DFT results

According to r2SCAN + a Boltzmann size-effect model, Ni2LuSi2 (space group I4/mmm, No. 139) ((100) top surface, current along [010], single crystal with fully diffuse surfaces) (remark: not checked against measurements; its bulk resistivity comes from a calculation that missed its lab check) has a thin-film resistivity at 295 K and 5 nm thickness of 33.8 μΩ·cm, a thin-film resistivity at 295 K and 10 nm thickness of 27.0 μΩ·cm and a thin-film resistivity at 295 K and 20 nm thickness of 23.6 μΩ·cm.
According to r2SCAN+rVV10, OH-terminated amorphous SiO2 (restructured, HF uptake of 1.4 molecules nm⁻²) (1.45 nm² cell) (remark: a rebuilt layer, which a real surface needn't reach; from a provisional projection; one patch of a glass that a learned potential made) has a bond-averaged H-O ICOHP for added H atoms with O coordination number 1 of -9.25 eV and an average H–O ICOBI of added H atoms coordinated to 1 O of 0.79.
According to DD-r2SCAN, Y substituting for Si in zinc-blende Si0.5Ge0.5 (space group F-43m, No. 216) (an ordered alloy, in its lowest form at each charge) (remark: not checked against measurements) has an E(0/+) - E_VBM of 0.13 eV, a ∂(ε(+1/0) − E_VBM)/∂P of 23 meV/GPa and a ∂(E_CBM − ε(+1/0))/∂P of -40 meV/GPa.
At the RPBE on rescaled r2SCAN geometries level, a free-standing [001] NW (diameter 1.91 nm) of Al2Cu (space group I4/mcm, No. 140) (96 atoms per repeat, as Al64Cu32) (remark: not checked against measurements) shows an E − E_bulk per atom at 0 K of 0.228 eV atom⁻¹ and an excess energy per unit nominal surface area at 0 K of 1.17 J/m^2.
According to HISS, Bi on Si's site in beta-Si3N4 (space group P63/m) (net spin 0 μB at charge -1 and 1 μB at charge -2) (remark: it has rearranged away from the named sites) has an offset ΔQ of the potential energy curve minima for charge states -1 and -2 of 3.10 amu^½ Å and a maximum atomic displacement between charge states -1 and -2 of 0.19 Å.
According to HSE06-D3(BJ)//r2SCAN+rVV10, the reaction Hf* + F* + Htfac(g) → Hf(tfac)* + HF(g) (tfac = trifluoroacetylacetonate) at a top Hf atom (originally bonded to 6 F) on (100) HfF4 (1.52 nm² cell) (remark: not checked against measurements) has a reaction energy of the ligand uptake step of -0.91 eV.
According to rev-vdW-DF2, solid Al(C7H13N)Cl2H (C7H13N has SMILES C1CN2CCC1CC2) (molecular crystal, space group P21/c, hypothetical packing copied from the Ga analogue) (remark: this method missed its lab check on differences between like compounds) has a zero-point contribution to ΔH_sub of -1.7 kJ mol⁻¹.
At the ωB97M-V//ωB97X-D3(BJ) level, gaseous CaMe (name: methylcalcium) (remark: not checked against measurements) shows an IP_vert of 5.40 eV, an adiabatic IP of 5.38 eV, an electron affinity (vertical) of 0.84 eV, an electron affinity E(optimized neutral) − E(optimized anion) of 0.89 eV and an E(neutral) − E(anion) at the anion's equilibrium geometry of 0.87 eV.
According to LAK on r2SCAN geometries, a Ga atom (bonded to 5 O; 3.21 Å from the defect) at interstitial H (charge +1; as a hydroxyl; nearest metals Ga at 2.5 Å, In at 2.7 Å, Ga at 2.8 Å, Zn at 2.8 Å and In at 2.9 Å) in amorphous In-Ga-Zn oxide (In:Ga:Zn = 2:2:1) (remark: such values missed their lab check; a learned potential made the glass; the sign means little, as η is near 1) has a gallium-71 quadrupolar coupling C_Q of 8.0 MHz.
According to r2SCAN on HSE06 geometries, a vacancy of O next to interstitial H in Si2N2O (space group Cmc21) (charge -2, spin 1/2, about C1 symmetry, nucleus: O with 2 Si at 1.62 to 1.64 Å, 3.73 Å from the atom with the most spin) (remark: in a test radical the isotropic part was over 25% off the all-electron value) has a ¹⁷O hyperfine coupling (Axx + Ayy + Azz)/3 of -7.67 MHz and an electron–nuclear dipolar coupling constant T for ¹⁷O (A∥ = A_iso + 2T) of -2.32 MHz.
According to ωB97X-D3(BJ), gaseous GeH(CF3)⁻ (doublet, anion of: hydrido(trifluoromethyl)germanium) has a zero-point energy correction of 0.509 eV, a lowest harmonic vibrational frequency of 156 cm⁻¹ and a harmonic wavenumber of the highest-frequency mode of 1835 cm⁻¹.
At the PBEsol on r2SCAN+rVV10 geometries level, a free-standing (111) film of 5 cation layers cut from polar orthorhombic (Pca21) ZrO2 (polar axis c, in-plane lattice relaxed, with areas as cut, bare) (remark: not checked against measurements; includes the effect of the field from its faces' net charge) shows a slab energy in excess of the bulk crystal divided by the total area of both surfaces of 1.248 J/m^2 and a relative energy ΔE referenced to monoclinic P21/c bulk of 408.8 meV per cation.